C7H5P (Pc, no. 7) by rVV10 => B0 9 GPa
Ca4GeNi4Si3 (R3, no. 146), +1.5% (0001) biaxial strain by r2SCAN => lattice parameter a 8.800 Å, c-axis length 10.46 Å, calculated density 3.920 g/cc, mean nearest-neighbor separation 2.457 Å, minimum distance from Ca to its nearest neighbors 2.905 Å, largest Ca–ligand distance in the first coordination shell 3.811 Å
Ge2Y (I4/mmm, no. 139) by PBEsol => ΔHf -0.47 eV per atom
InNbSiTa (P-3m1, no. 164) by PBEsol => calculated density 9.223 g/cc, mean nearest-neighbor separation 2.574 Å, lattice parameter a 3.518 Å, c-axis length 14.01 Å, mean distance d_avg of the 6 nearest atoms from the Si site 2.456 Å